Calculated properties

- Y2CdS4 thiospinel: r²SCAN+rVV10 volume per atom 25.1 Å³/atom
- RhPd2 (No. 164): RPBE (remark: on (0001)) zero-charge potential calculated with the RPBE functional 0.13 V, Cdl (RPBE) 16.7 μF/cm²
- TaBeGa (No. 12), (20-1) face: r²SCAN WF 4.74 eV
- LiAgZn6 (No. 25), neutral zinc vacancy defect (v_{Zn}), Zn-rich: r²SCAN defect formation enthalpy ΔHf 0.68 eV
- antiperovskite Ca3SnO (Pm-3m): HSE06 calculated minimum direct band gap 0.38 eV, calculated SOC-corrected band gap 0.24 eV, D_calc 3.76 g/cm3, decomposition energy (negative if stable) -49 meV atom⁻¹
- ZnMoN2 (P63mc), interstitial Na: r²SCAN insertion voltage for a single Na atom -3.45 V, partial atomic volume of a single added Na atom 11.6 Å^3, M_tot(host cell + one Na atom) − M_tot(host cell) 0.00 μ_B
- α-bismuth oxide (No. 14): r²SCAN+rVV10 shear modulus 33 GPa, E-modulus 86 GPa; vs lab value: Bi2O3 (β (tetragonal)): Young's modulus 90 GPa (490 nm film on fused quartz, (021) oriented, nanoindentation)
- FeGa4 (No. 229): r²SCAN average vacancy-set energy 1.49 eV
- Hf3ZnN (Cmcm): r²SCAN elongation of the Wulff shape 1.02, degree of flatness of the equilibrium particle shape 1.045, percentage area of the main crystallographic form in the equilibrium habit 31 %, average surface energy of the equilibrium crystal shape 2.13 J/m², formation energy at a particle size of 5 nm -0.706 eV/atom, equilibrium crystal shape (ECS) sphericity Ψ 0.95
- TaBeB (No. 187): r²SCAN shear modulus 239 GPa, E-modulus 546 GPa
- Ag2Al2TeSe3 (No. 5), (20-1) face: r²SCAN γ_surf 0.37 J/m²
- CuGe12Si16As3 (No. 1): r²SCAN net magnetization 0.00 μ_B/atom
- ZrGaGe (Cmcm), (010) surface: r²SCAN ΔE_H* (r2SCAN) 0.22 eV, ΔE_O* (r2SCAN) -0.17 eV, E_ads(H) − E_ads(O) (r2SCAN) 0.39 eV
- M-type GdTaO4 (C2/c): r²SCAN (remark: without LO-TO splitting) highest-frequency Γ mode without LO–TO splitting 814 cm-1
- MgGa(HAsO4)(AsO4)·2H2O (No. 4): r²SCAN+rVV10 net magnetization 0.00 μ_B/atom
- Sc2CdGe2 (No. 127), (210) face: r²SCAN WF 4.31 eV